native tungsten oxide, modeled as amorphous WO3 with 4.1 OH groups per nm², relative to amorphous HfO2 with 6.7 OH groups per nm², initial uptake of tetrakis(dimethylamido)hafnium after the inhibitor acetylacetone (enol) (100 Pa; a layer with a one-molecule gap in each cell wherever it stays), partial pressure of the precursor: 10 Pa | transition-state theory on r²SCAN+rVV10 (no better than guessing on published processes) (remark: this method missed its lab check on sticking probabilities; first steps on ideal surfaces, not a film's selectivity; one patch of a glass that a learned potential made; the limits are for a further step that takes 1 s or no time; this approach missed its lab check on selectivity; uptake on HfO2 is rough; uptake on oxidised W is rough) | lower bound on log₁₀(r_W,ox/r_HfO2) for oxidized W at 150 °C: 7.3 | lower bound on log₁₀(r_W,ox/r_HfO2) for oxidized W at 250 °C: 7.9 | lower bound on log₁₀(r_W,ox/r_HfO2) for oxidized W at 350 °C: 8.3 | upper limit of log10 of the uptake rate on oxidised W over that on HfO2 at 150 °C: 18.0 | upper limit of log10 of the uptake rate on oxidised W over that on HfO2 at 250 °C: 17.3 | upper limit of log10 of the uptake rate on oxidised W over that on HfO2 at 350 °C: 16.1